Computed values

compound & space group & functional & remark & top zone-centre optical mode [cm⁻¹] \\
\hline
Sr2Au2CoO2S2 & I4/mmm & MACE-MPA-0 (machine-learned potential) & without LO-TO splitting & 368 \\